{"compound": "melt-quenched amorphous InGaZnO₄ (quench rate 270 K/ps)", "system": "O atom (bonded to 1 Ga and 2 Zn at 1.86 to 1.99 Å), defect-free, quenched sample 3", "method": "r2SCAN with semicore states", "remark": "such values missed their lab check; a learned potential made the glass", "¹⁷O NMR quadrupolar coupling parameter C_Q [MHz]": 4.79}